Simulation summary

According to PBEsol, intermetallic Mg₄Zn₃ in P6₃/m has a volume of 18.0 A^3/atom.

At the r2SCAN level, TiBiSe₂ (titanium bismuth selenide) in P-6m2 shows a unit cell dimension a of 3.554 Å, a lattice parameter c of 9.007 Å, a calculated density of 6.991 g/cc, a mean nearest-neighbour distance of 2.669 Å and a shortest interatomic contact of 2.578 Å.

According to LDA, substitutional Ge on the Al site (next to 8 Ni) in intermetallic Ni₃CuAl₄ in Pmmm (1 out of 16) (remark: doubtful: it includes the strain energy of another functional's geometry) has a substitution energy E_sub of 1.14 eV.

According to HSE06, a neutral missing Zr atom (site 2 of 3) in Zr₅S₈ (zirconium sulfide) in R-3m (26-atom simulation cell, Zr-rich chemical potentials) (remark: doubtful: it includes the strain energy of another functional's geometry) has an energy of formation of 2.40 eV.